Computed values

compound	case	theory	remark	lowest of the three principal elastic dipole components, charge -2, Fermi level pinned to the VBM (positive = lattice dilation) [eV]	elastic dipole P$_{mid}$ (intermediate eigenvalue, positive for outward expansion of the crystal), charge -2, E$_{F}$ = VBM [eV]	largest principal value of the elastic dipole tensor in charge state -2 with the Fermi level at the VBM (positive for lattice expansion) [eV]
monoclinic hafnium dioxide	(S$_{\mathrm{O}}$ + Sn$_{\mathrm{Hf}}$) complex, lowest-energy structure taken separately for each charge	DD-r2SCAN	not checked against measurements	14.1	28.5	42.1